HSEsol gives a 2D form of Ga2In2SSe3 (space group No. 6) (1 monolayer) (remark: doubtful) a CBM depth below vacuum of 4.15 eV.
r²SCAN gives In substituting for Sn in Sc3Ir2NiSn3 (space group P-62m) (16.7% In) an a of 7.560 Å, a lattice parameter c of 3.286 Å, an average distance from the dopant site to its 4 nearest neighbors of 2.749 Å and a change in average atomic volume of -0.225 %.
r²SCAN predicts that intermetallic Ca2GaBi4 (space group No. 139) has an a of 6.716 Å and a lattice parameter c of 9.647 Å.
r²SCAN predicts that Mo2W3Ge2Si8 (space group No. 12) has a D(E) averaged from about 0.4 eV below to about 0.4 eV above E_F of 0.114 states/eV per atom.